Crystal  Symmetry  Case  Theory  Remark  Result  experiment
rhombohedral SrZnO₂  R-3m  -1.2% biaxial strain parallel to (0001)  PBEsol  -  ΔE vs. the undeformed cell 1.981 meV/atom; average in-plane stress (tensile positive) -1.145 GPa  -
orthorhombic ordered W₀.₅Mo₀.₅Ru₂Ir  Amm2  -  r²SCAN  -  mass per unit volume 15.71 g/cm3; average distance from each atom to its closest neighbor 2.679 Å; a 4.351 Å; lattice parameter b 5.486 Å; c 9.461 Å; ⟨d⟩ from the Ir site to its 12 NNs 2.718 Å  -
orthorhombic PbCdSn₂Se₄  Pmmm  -  r²SCAN  -  enthalpy of formation -0.53 eV/atom  -
NbRu3  P63/mmc  on the lattice of VRu3  r²SCAN  -  lowest ω_opt(Γ) (< 0 if imaginary) 49.78 1/cm  -
monoclinic In₅BiS₂Se₂Te₅  Cm  -  rVV10  -  energy of mixing ΔE_mix (reference states: Bi₆S₂Se₂Te₅ and In₆S₂Se₂Te₅, both in space group C2/m) -0.035 meV/atom  -
orthorhombic Zr₂Zn₃In  Pmm2  -  SevenNet-0 (machine-learned potential)  -  isotropic shear modulus μ (Hill approximation) 23.06 GPa; polycrystalline Young's modulus (Hill) 63.97 GPa; Poisson's ratio νH in the Hill approximation 0.387; vL (polycrystal) 4.150 km s⁻¹; transverse elastic wave velocity in the polycrystal 1.780 km s⁻¹; Debye temperature ΘD from the average sound velocity 225.3 K  -
MgZrIrCo  F-43m  -  HISS  -  D(E) averaged from about 0.2 eV below to about 0.2 eV above EF 0.049 states/eV per atom  -
tetragonal Sc₂YAlN₄  P4mm  -  HLE17  -  effective mass of electrons 0.33 m0  -
3R-NbS₂  -  -1% biaxial strain parallel to (0001)  PBEsol+DMFT  -  maximum PM-phase persistent d-shell moment 0.244 μB; instantaneous d-shell moment (maximum over sites) 1.689 μB; quasiparticle mass renormalization 1.167  -
orthorhombic B19 TiNi  -  -  PBEsol  without LO-TO splitting  highest Γ-point phonon frequency 266 1/cm  -
LiNbO3-type ZnSnO3  R3c  +3% biaxial strain in the (11-20) plane  HSE06  -  theoretical band-gap energy 2.73 eV  unstrained ZnSnO3 (R3c): band gap 3.4 eV
cubic ordered LiMg₀.₅Zn₀.₅  Fm-3m  -  PBEsol  -  volume 16.4 Å³ per atom  -
trigonal KHf₂N₃  P-3m1  -  PBEsol  -  stiffness matrix element C13 42.36 GPa; stiffness matrix element C33 249.2 GPa; stiffness matrix element C44 52.36 GPa; Poisson's ratio νH in the Hill approximation 0.245; vL (polycrystal) 5.418 km s⁻¹; transverse elastic wave velocity in the polycrystal 3.148 km s⁻¹  -
triclinic IBr₃  P-1  at p = 3 GPa  r²SCAN+D3(BJ)  without LO-TO splitting  highest Γ-point phonon frequency 233 1/cm  -
TiVSi2  P2/m  -  HSE06  -  theoretical band-gap energy 0.00 eV  -
HfTiCu  I4mm  -  HSE06  -  enthalpy of formation -0.10 eV/atom  -
hexagonal LiCo₆P₄  P-6m2  -  PBEsol  -  volume 10.8 Å³ per atom  -
MgCdSi2SbP3  P1  -  r²SCAN  -  hole effective mass (harmonic mean over directions) 0.292 m0; largest normal-mode wavenumber at the simulation cell's Brillouin-zone center 466.8 1/cm; energy of mixing ΔE_mix (reference states: MgCdSi₂P₄ and MgCdSi₂Sb₄, both in space group I-4) 34.35 meV/atom  -
hexagonal RuNi₂Cu  P-6m2  [1-100] axis strained uniaxially by -1.5%  PBEsol  -  D(E) averaged from about 0.2 eV below to about 0.2 eV above EF 1.091 states/eV per atom; ⟨vF⟩ 3.155 10⁵ m/s; orientationally averaged unscreened plasma frequency 6.053 eV; (ρλ)_avg over directions 6.287 10⁻¹⁶ Ω m²; ΔE vs. the undeformed cell 2.068 meV/atom; applied uniaxial stress (σ > 0 for tension) -3.991 GPa  -
trigonal NaCaInF₆  P3  -  SevenNet-0 (machine-learned potential)  without LO-TO splitting  highest Γ-point phonon frequency 425 1/cm  -
rhombohedral SiCl₃  R-3  at p = 4 GPa  PET-OMAD-S+D3(BJ) (machine-learned potential)  -  volume 21.9 Å³ per atom  -
ZrAuGa2  P4/mmm  -  PBEsol  -  D(E) averaged from about 0.2 eV below to about 0.2 eV above EF 0.356 states/eV per atom; ⟨vF⟩ 6.455 10⁵ m/s; isotropic shear modulus μ (Hill approximation) 55.47 GPa; polycrystalline Young's modulus (Hill) 145.7 GPa; stiffness matrix element C11 189.3 GPa; stiffness matrix element C12 113.2 GPa  -
rhombohedral ZnGePAs  R3m  -  r²SCAN  metallic, and in good metals electrons carry most of the heat; the lattice part leaves out scattering by electrons, so may be too high  lowest ω_opt(Γ) (< 0 if imaginary) 70.12 1/cm; average κL at room temperature 21.66 W m⁻¹ K⁻¹; lattice thermal conductivity perpendicular to the c axis at room temperature 26.18 W m⁻¹ K⁻¹; lattice thermal conductivity parallel to c (300 K) 12.62 W m⁻¹ K⁻¹; mean κ_lat of the monoisotopic crystal at room temperature 23.09 W m⁻¹ K⁻¹  -
C3Si  Pmma  -  PBEsol  -  lowest ω_opt(Γ) (< 0 if imaginary) 236.1 1/cm  -
monoclinic ordered Sn₀.₂₅Ge₀.₇₅S₂  C2/m  -  LDA  doubtful: it includes the strain energy of another functional's geometry  enthalpy of formation -0.39 eV/atom  -
Si4CGe3  Amm2  -  PBEsol  -  D(E) averaged from about 0.2 eV below to about 0.2 eV above EF 0.090 states/eV per atom  -
W2B  I4/mcm  +4.5% uniaxial strain along [100], other dimensions held  r²SCAN  -  lowest ω_opt(Γ) (< 0 if imaginary) -97.80 1/cm  -
ZnSb2  I4122  on the lattice of CdSb2  HSE06  -  theoretical band-gap energy 0.00 eV  -
triclinic ordered InAl₀.₅Ga₀.₅Te₃  P1  -  PBEsol+D3(BJ)  -  theoretical band-gap energy 0.71 eV  -
rock salt CaTe  Fm-3m  -2.4% biaxial strain parallel to (001)  PBEsol  -  ΔE vs. the undeformed cell 13.02 meV/atom; average in-plane stress (tensile positive) -2.908 GPa  -
rhombohedral CsRbSn₂O₃  R-3m  at p = 4.5 GPa  LDA  -  volume 20.9 Å³ per atom  -
γ′-Ni₃Al  -  -  HISS  -  lowest ω_opt(Γ) (< 0 if imaginary) 221.0 1/cm  -